Computed values

Crystal, Space group, System, Method, Remark, "E_b(solute–vacancy), with E_b > 0 for attraction [eV]"
NiAl, Pm-3m, "Os migration by the vacancy mechanism, on Ni's site, paired with a vacancy of Ni", r²SCAN, not checked against measurements, 0.05
AlOs, #221, "vacancy-mediated Rh diffusion, substitutional on the Os site, paired with V_Os", optB86b-vdW on r²SCAN geometries, not checked against measurements, 0.11
TiSi2, #63, "vacancy-mediated Nb diffusion, on the Ti site, paired with a V_Ti, axes a < c < b", optB86b-vdW on r²SCAN geometries, not checked against measurements, 0.13
AlTa2C, #194, "vacancy-mediated La diffusion, substitutional on the Al site, paired with V_Al", RPBE on r²SCAN geometries, not checked against measurements; the host rearranges differently round the pair and the lone vacancy; in the lowest pair an atom of Ta has filled the Al vacancy and left its own site empty, 0.89